Calculated properties

At the r2SCAN meta-GGA level, monoclinic Ca2Pt2In3Ge in Cm, #8 shows a ρλ along the worst axis of 23.6 ×10⁻¹⁶ Ω m².